With ωB97X-D3(BJ), we obtain for gaseous FeCl2(CO)3⁺ (sextet, cation of: tricarbonyldichloroiron) (remark: a ground state's spin is unsure) a Hirshfeld charge q(Fe) of 0.45 e, a Hirshfeld charge per Cl atom of -0.06 e, a least positive Hirshfeld partial charge among the CO ligands of 0.21 e, a highest sum of the C and O Hirshfeld charges within one carbonyl ligand of 0.25 e, an unpaired spin population on iron from Hirshfeld analysis of 3.97 and a Hirshfeld spin population per Cl atom of 0.41.
Calculations on a Zn atom (bonded to 3 O; to 4 O without the defect; 1.57 Å from the defect) at an O vacancy holding one H (charge -1; as H on metal; the missing O was bonded to 1 Ga and 2 Zn; nearest metals Zn at 1.6 Å, Ga at 1.6 Å, Zn at 2.2 Å, Zn at 2.6 Å and In at 3.3 Å) in In-Ga-Zn oxide (amorphous, 2:1:1 metal atomic ratio) with r2SCAN meta-GGA (remark: such values missed their lab check; a learned potential made the glass; the structure isn't a minimum in HSE06; it may ionize in a larger cell; metals trap two of the electrons, and in HSE06 such forms are almost never as stable as charge +1) yield a C_Q (e²qQ/h) of ⁶⁷Zn of 29.3 MHz and an electric-field-gradient (EFG) asymmetry η of 0.67.